Calculated properties

rhombohedral Bi₂FeAlSe₆ in No. 146 by DFT (PBEsol) → crystallographic density D_x 6.665 g cm⁻³, average nearest-neighbor distance 2.578 Å, a-axis lattice constant 6.907 Å, cell parameter along the c axis 17.63 Å, mean radius of the first coordination shell around the selenium site 2.543 Å
MnS2 in Pnma by PET-OMat-S (machine-learned potential) (remark: doubtful: it relaxed to a cell whose proportions differ from the given one's by over 8%) → lowest q = 0 optical phonon frequency ν_opt (minus sign if imaginary) 62.80 1/cm